DFT results

GaNiNd3Se7 (P6_3)
functional: DFT (r2SCAN)
electron band mass: 5.60 m0

Ba6Co11Ga2O26 (P-3m1)
functional: r²SCAN+U
net magnetic moment μ: 0.16 Bohr magnetons per atom

HfZr5Ti2 (Immm)
functional: DFT (r2SCAN)
mean Bader charge on hafnium atoms: 0.17 e
mean Bader charge on zirconium atoms: 0.08 e
mean Bader charge on titanium atoms: -0.28 e

Ag3ZnIn8 (Pm-3m)
functional: DFT (r2SCAN)
elastic stiffness C11: 68.0 GPa
elastic stiffness C12: 45.3 GPa
elastic stiffness C44: 21.7 GPa